Calculated properties

PdRb₂Br₄Cl₂ [No. 139], point defect Va_Cl[0], relative to the pure elements, supercell of 36 atoms
functional: HSE06
remark: doubtful: it includes the strain energy of another functional's geometry
ΔEf: 0.74 eV

K2NaCdF6 [I4/m], neutral H interstitial, 30-atom cell, from the pure elements
functional: r²SCAN+SOC
ΔEf: -3.37 eV

InAu₃Pd₂ [No. 70], point defect Auᵢ[0], relative to the pure elements, supercell of 36 atoms
functional: SevenNet-0 (machine-learned potential)
ΔEf: 2.56 eV

LaTaN2O [Pmc21], neutral N vacancy (4-fold site), 40-atom cell, from the pure elements
functional: r²SCAN
ΔEf: 3.18 eV

InGa4AlSb6 [P2], neutral In interstitial, 24-atom cell, from the pure elements
functional: r²SCAN
remark: doubtful
ΔEf: 2.25 eV

CoIrZr₂ [No. 166], point defect Co_Zr[0], relative to the pure elements, supercell of 32 atoms
functional: r²SCAN+rVV10
remark: doubtful: it includes the strain energy of another functional's geometry
ΔEf: 1.89 eV

Cd₄Se₃Te [No. 38], point defect Va_Cd[0] (next to 4 Se), relative to the pure elements, supercell of 32 atoms
functional: PBEsol+D3
remark: doubtful: it includes the strain energy of another functional's geometry
ΔEf: 3.36 eV

ThBaCs₂S₄ [No. 10], point defect S_Th[0], relative to the pure elements, supercell of 32 atoms
functional: LDA
remark: doubtful: it includes the strain energy of another functional's geometry
ΔEf: 8.11 eV

Cr₂Ti₂CN₃ [No. 166], point defect Cr_Ti[0], relative to the pure elements, supercell of 32 atoms
functional: r²SCAN+rVV10
ΔEf: 2.29 eV

RuMo₈ [No. 139], point defect Va_Mo[0] (next to 6 Mo and 2 Ru), supercell size: 27 atoms, chemical potential limit: Ru-rich
functional: PET-OMat-S (machine-learned potential)
ΔEf: 2.05 eV

Bi₂Lu₂Cs₂S [No. 139], point defect Va_Cs[0], relative to the pure elements, supercell of 35 atoms
functional: r²SCAN
ΔEf: 1.81 eV

TiWTa₂C₄ [No. 65], point defect Va_C[0] (next to 2 Ta, 2 Ti and 2 W), relative to the pure elements, supercell of 32 atoms
functional: PBEsol
ΔEf: -0.04 eV